1. hexagonal AlNiY (P-62m), r2SCAN lattice parameters and atomic positions: r²SCAN + Boltzmann transport with a constant mean free path (remark: this method missed its lab check; a component's sign depends on the scattering that is assumed; the bands' parts of the mean Hall coefficient nearly cancel, so unequal scattering could change even its sign; so anisotropic that a polycrystal's value can lie far from the mean) normal Hall coefficient at 295 K (low field along a, negative for n-type conduction) 0.775 ×10⁻¹⁰ m³/C, low-field ordinary Hall coefficient RH at 295 K for B ∥ c -0.196 ×10⁻¹⁰ m³/C, 295 K ordinary Hall coeff. (low field, avg. over directions, − for electrons, + for holes) 0.451 ×10⁻¹⁰ m³/C
2. hR6-calcium disilicide, r2SCAN lattice parameters and atomic positions: PBEsol + Boltzmann transport with a constant mean free path (remark: the same calculation in r2SCAN missed its lab check; so anisotropic that a polycrystal's value can lie far from the mean) normal Hall coefficient at 295 K (low field along a, negative for n-type conduction) 8.49 ×10⁻¹⁰ m³/C, low-field ordinary Hall coefficient RH at 295 K for B ∥ c -14.1 ×10⁻¹⁰ m³/C, 295 K ordinary Hall coeff. (low field, avg. over directions, − for electrons, + for holes) 0.955 ×10⁻¹⁰ m³/C
3. half-Heusler MgPdSb (F-43m): PBEsol + Boltzmann transport with electron-phonon scattering (remark: the same calculation in r2SCAN missed its lab check on Hall coefficients for a constant mean free path) 295 K ordinary Hall coeff. (low field, − for electrons, + for holes) 1.84 ×10⁻¹⁰ m³/C, Hall mobility limited by electron-phonon scattering at T = 295 K 19 cm²/(V s)
4. MnP-type palladium monogermanide, DFT-r2SCAN optimised structure, b0 < a0 < c0: HSE06 + Boltzmann transport with a constant relaxation time (remark: the same calculation in r2SCAN missed its lab check on Hall coefficients for a constant mean free path; a component's sign depends on the scattering that is assumed) normal Hall coefficient at 295 K (low field along a, negative for n-type conduction) -0.490 ×10⁻¹⁰ m³/C, ordinary Hall effect (OHE) coefficient in a weak b-axis magnetic field at 295 K (negative for electrons) -2.65 ×10⁻¹⁰ m³/C, low-field ordinary Hall coefficient RH at 295 K for B ∥ c 0.336 ×10⁻¹⁰ m³/C, 295 K ordinary Hall coeff. (low field, avg. over directions, − for electrons, + for holes) -0.936 ×10⁻¹⁰ m³/C
5. cubic Pd3S4Y (Pm-3n), r2SCAN lattice parameters and atomic positions: HSE06 + Boltzmann transport with a constant mean free path (remark: the same calculation in r2SCAN missed its lab check; the mean Hall coefficient's sign depends on the scattering that is assumed) 295 K ordinary Hall coeff. (low field, − for electrons, + for holes) 4.27 ×10⁻¹⁰ m³/C
6. tetragonal B4NiY (I4/mmm), r2SCAN lattice parameters and atomic positions: LAK + Boltzmann transport with a constant relaxation time (remark: the same calculation in r2SCAN missed its lab check on Hall coefficients for a constant mean free path; a component's sign depends on the scattering that is assumed) normal Hall coefficient at 295 K (low field along a, negative for n-type conduction) 2.33 ×10⁻¹⁰ m³/C, low-field ordinary Hall coefficient RH at 295 K for B ∥ c -13.5 ×10⁻¹⁰ m³/C, 295 K ordinary Hall coeff. (low field, avg. over directions, − for electrons, + for holes) -2.94 ×10⁻¹⁰ m³/C
7. hexagonal Al2Hf6Pt (P-62m), r2SCAN lattice parameters and atomic positions: r²SCAN+SOC + Boltzmann transport with a constant relaxation time (remark: the same calculation in r2SCAN missed its lab check on Hall coefficients for a constant mean free path; so anisotropic that a polycrystal's value can lie far from the mean) normal Hall coefficient at 295 K (low field along a, negative for n-type conduction) -2.69 ×10⁻¹⁰ m³/C, low-field ordinary Hall coefficient RH at 295 K for B ∥ c 13.9 ×10⁻¹⁰ m³/C, 295 K ordinary Hall coeff. (low field, avg. over directions, − for electrons, + for holes) 2.85 ×10⁻¹⁰ m³/C
8. TaPd2 (Immm), r2SCAN structure, axes a < b < c: PBEsol + Boltzmann transport with a constant mean free path (remark: the same calculation in r2SCAN missed its lab check; the mean Hall coefficient's sign depends on the scattering that is assumed; so anisotropic that a polycrystal's value can lie far from the mean) normal Hall coefficient at 295 K (low field along a, negative for n-type conduction) 0.443 ×10⁻¹⁰ m³/C, ordinary Hall effect (OHE) coefficient in a weak b-axis magnetic field at 295 K (negative for electrons) -1.82 ×10⁻¹⁰ m³/C, low-field ordinary Hall coefficient RH at 295 K for B ∥ c 0.202 ×10⁻¹⁰ m³/C, 295 K ordinary Hall coeff. (low field, avg. over directions, − for electrons, + for holes) -0.391 ×10⁻¹⁰ m³/C